Computed values

An In atom (bonded to 5 O and 1 H; to 6 O without the defect; 2.16 Å from the defect) at an O vacancy holding two H (charge +2; as one H on metal and a hydroxyl; the missing O was bonded to 3 In and 1 Zn; nearest metals In at 2.0 Å, In at 2.5 Å, In at 2.6 Å, Zn at 2.6 Å and In at 3.6 Å) in amorphous indium gallium zinc oxide with an atomic ratio of In:Ga:Zn = 5:1:3 was studied in LAK on r2SCAN geometries (remark: such values missed their lab check, which had only other elements; a learned potential made the glass), where its quadrupole coupling constant C_Q of ¹¹⁵In equals 185 MHz.
An In atom (bonded to 5 O at 2.08 to 2.19 Å) in amorphous oxide of In and Zn in the atomic ratio 5:1 (melt-quench model no. 2, without defects) was studied in r2SCAN (remark: such values missed their lab check, which had only other elements; a learned potential made the glass; the sign means little, as η is near 1), where its quadrupole coupling constant C_Q of ¹¹⁵In equals 241 MHz and its quadrupolar asymmetry equals 0.90.
An In atom (bonded to 4 O; to 5 O without the defect; 2.13 Å from the defect) at an O vacancy (charge 0; the missing O was bonded to 3 In; nearest metals In at 1.4 Å, In at 2.1 Å, In at 2.4 Å, In at 3.3 Å and In at 3.3 Å) in amorphous oxide of In and Zn in the atomic ratio 2:1 was studied in HSE06 on r2SCAN geometries (remark: such values missed their lab check, which had only other elements; a learned potential made the glass; the sign means little, as η is near 1), where its quadrupole coupling constant C_Q of ¹¹⁵In equals -140 MHz.
An In atom (bonded to 5 O; to 6 O without the defect; 3.88 Å from the defect) at an O vacancy (charge +2; the missing O was bonded to 4 In; nearest metals In at 2.1 Å, In at 2.2 Å, In at 2.3 Å, In at 2.7 Å and In at 3.5 Å) in amorphous In2O3 was studied in HSE06 on r2SCAN geometries (remark: such values missed their lab check, which had only other elements; a learned potential made the glass; the structure isn't a minimum in HSE06; includes a lasting rearrangement of the glass), where its quadrupole coupling constant C_Q of ¹¹⁵In equals 253 MHz.